| crystal | space group | system | method | result |
|---|---|---|---|---|
| berndtite (tin disulfide) | P-3m1 | -3% equibiaxial strain in (0001), other strain components zero | PBE+rVV10L | m_e* 0.39 m₀ |
| lithium thiogallate | I-42d | - | PBEsol | direction-averaged hole mass m_h (harmonic mean) 0.583 m₀; Voigt–Reuss–Hill shear modulus 21.48 GPa; Young's modulus (Voigt–Reuss–Hill average) 55.97 GPa; C11 66.71 GPa; C12 30.85 GPa |